First-principles data

PET-OMat-S (machine-learned potential) run on Al1 Ir8 (No. 139), (001) slab, thickness t = 7.7 Å finished: E_surf = 2.61 J/m^2
mBEEF run on Hf1 Sc5 Zn6 (No. 65), (010) slab, thickness t = 14.0 Å (remark: doubtful: it includes the strain energy of another functional's geometry) finished: E_surf = 1.40 J/m^2
PBEsol run on Al2 Ge2 O7 (No. 14), (010) slab, thickness t = 9.6 Å finished: E_surf = 1.10 J/m^2
r2SCAN run on Cs2BaSn2S4 (C2/m), (010) surface, 6.2 Å film finished: E_surf = 0.34 J/m^2
r2SCAN+SOC run on BiInS3 (Pnma), (001) surface, 6.5 Å film finished: E_surf = 0.13 J/m^2
PBEsol run on Al1 As1 In1 Sb1 (No. 156), (11-20) slab, thickness t = 17.3 Å finished: E_surf = 0.52 J/m^2
r2SCAN run on Ca1 Rh1 Si1 (No. 129), (100) slab, thickness t = 14.3 Å finished: E_surf = 1.21 J/m^2
PBEsol run on Sc1 Zr8 (No. 191), (10-10) slab, thickness t = 7.4 Å finished: E_surf = 2.01 J/m^2
MS0 run on As1 Cr2 (No. 129), (100) slab, thickness t = 10.5 Å (remark: doubtful: it includes the strain energy of another functional's geometry) finished: E_surf = 1.58 J/m^2
PBEsol+SOC run on Co2WSi2 (I4/mmm), (100) surface, 3.5 Å film (remark: doubtful: it includes the strain energy of another functional's geometry) finished: E_surf = 2.52 J/m^2
r2SCAN+D3(BJ) run on Ba1 Ge1 Ir1 Sn1 (No. 129), (100) slab, thickness t = 10.5 Å finished: E_surf = 0.87 J/m^2
PBEsol run on Ge4 Mo1 Ti1 (No. 22), (110) slab, thickness t = 8.5 Å finished: E_surf = 1.78 J/m^2
PBEsol run on Br4 I2 Rb2 Te1 (No. 87), (101) slab, thickness t = 6.4 Å finished: E_surf = 0.05 J/m^2
r2SCAN+SOC run on Au2 Ge1 Sb1 (No. 59), (001) slab, thickness t = 14.8 Å (remark: doubtful: it includes the strain energy of another functional's geometry) finished: E_surf = 0.32 J/m^2
HSE03+SOC run on Zn3S2Te (P63mc), (10-10) surface, 10.3 Å film (remark: doubtful: it includes the strain energy of another functional's geometry) finished: E_surf = 0.52 J/m^2
r2SCAN run on B1 C2 Cs1 F8 (No. 11), (010) slab, thickness t = 11.3 Å finished: E_surf = 0.10 J/m^2